Simulation summary

* Ga3IrCa2 (space group P63/mmc): r2SCAN (remark: metallic, and in good metals electrons carry most of the heat) B/G 1.46, speed of sound (longitudinal) 4.78 km/s, shear sound velocity 2.86 km/s, average sound velocity 3.16 km/s, Debye temperature θ_D 354 K, minimum lattice contribution to the thermal conductivity 0.82 W/m·K
* FeCa2O3Cl (space group P4/nmm): r2SCAN+U B/G 1.54, speed of sound (longitudinal) 6.00 km/s, shear sound velocity 3.54 km/s, average sound velocity 3.92 km/s, Debye temperature θ_D 479 K, minimum lattice contribution to the thermal conductivity 1.2 W/m·K
* Ca2BaSi3O9 (space group P-1): r2SCAN B/G 1.95, speed of sound (longitudinal) 6.26 km/s, shear sound velocity 3.45 km/s, average sound velocity 3.84 km/s, Debye temperature θ_D 483 K, minimum lattice contribution to the thermal conductivity 1.3 W/m·K
* V4CaO6 (space group P21/m): r2SCAN+U B/G 2.04, speed of sound (longitudinal) 7.67 km/s, shear sound velocity 4.18 km/s, average sound velocity 4.66 km/s, Debye temperature θ_D 634 K, minimum lattice contribution to the thermal conductivity 1.9 W/m·K
* Tl6SBr4 (space group P4/mnc): r2SCAN+rVV10 B/G 1.76, speed of sound (longitudinal) 2.16 km/s, shear sound velocity 1.23 km/s, average sound velocity 1.37 km/s, Debye temperature θ_D 129 K, minimum lattice contribution to the thermal conductivity 0.26 W/m·K
* SnZr3O (space group Cmcm): r2SCAN (remark: metallic, and in good metals electrons carry most of the heat) B/G 2.71, speed of sound (longitudinal) 5.39 km/s, shear sound velocity 2.68 km/s, average sound velocity 3.01 km/s, Debye temperature θ_D 340 K, minimum lattice contribution to the thermal conductivity 0.86 W/m·K
* Ga4CuNi3Ca2 (space group P-4m2): r2SCAN (remark: metallic, and in good metals electrons carry most of the heat) B/G 4.36, speed of sound (longitudinal) 4.54 km/s, shear sound velocity 1.90 km/s, average sound velocity 2.15 km/s, Debye temperature θ_D 251 K, minimum lattice contribution to the thermal conductivity 0.71 W/m·K
* SnAu4Ba2Ge3 (space group P-4m2): r2SCAN (remark: metallic, and in good metals electrons carry most of the heat) B/G 2.63, speed of sound (longitudinal) 3.33 km/s, shear sound velocity 1.67 km/s, average sound velocity 1.88 km/s, Debye temperature θ_D 195 K, minimum lattice contribution to the thermal conductivity 0.45 W/m·K
* TiNiIrPt (space group Pmmm): r2SCAN (remark: metallic, and in good metals electrons carry most of the heat) B/G 1.86, speed of sound (longitudinal) 5.43 km/s, shear sound velocity 3.04 km/s, average sound velocity 3.38 km/s, Debye temperature θ_D 421 K, minimum lattice contribution to the thermal conductivity 1.1 W/m·K
* In3Hg2Ag3Te8 (space group P-4): r2SCAN+rVV10 B/G 3.29, speed of sound (longitudinal) 3.11 km/s, shear sound velocity 1.45 km/s, average sound velocity 1.63 km/s, Debye temperature θ_D 150 K, minimum lattice contribution to the thermal conductivity 0.32 W/m·K
* CoY2GeO6 (space group P21/c): r2SCAN+U B/G 2.24, speed of sound (longitudinal) 7.05 km/s, shear sound velocity 3.73 km/s, average sound velocity 4.17 km/s, Debye temperature θ_D 556 K, minimum lattice contribution to the thermal conductivity 1.6 W/m·K
* Ti4Mo3 (space group C2/m): r2SCAN (remark: metallic, and in good metals electrons carry most of the heat) B/G 3.37, speed of sound (longitudinal) 5.74 km/s, shear sound velocity 2.65 km/s, average sound velocity 2.98 km/s, Debye temperature θ_D 352 K, minimum lattice contribution to the thermal conductivity 0.96 W/m·K